Within DFT (LDA), Sn3STe2 [Cm, No. 8] (remark: doubtful: it includes the strain energy of another functional's geometry) is found to have a formation energy from the elements of -0.31 eV per atom.
Within HSEsol, MnHg3Se4 [P-43m, No. 215] (biaxial ε∥ = -0.5%, (111) plane) is found to have a maximum atom-resolved spin moment of 4.427 μ_B.